DFT results

the reaction CH3C(CH)C(CH3)CHO* → CH3C(C)C(CH3)CHO* + H* on Ru(10-15) by harmonic transition-state theory on RPBE//rev-vdW-DF2 → log10 of the forward rate constant in s⁻¹ (200 °C) 13.0, log10 of the forward rate constant in s⁻¹ (300 °C) 13.1, log10 of the forward rate constant in s⁻¹ (400 °C) 13.1, log10 of the backward rate constant in s⁻¹ (300 °C, per site at unit coverages) 4.8
gas-phase dissociative ionization e⁻ + SeMe(NHMe) → Se(NHMe)⁺ + CH3 + 2 e⁻ by r²SCAN-D4//ωB97X-D3(BJ) (remark: not checked against measurements) → thermochemical threshold energy at 0 K 10.17 eV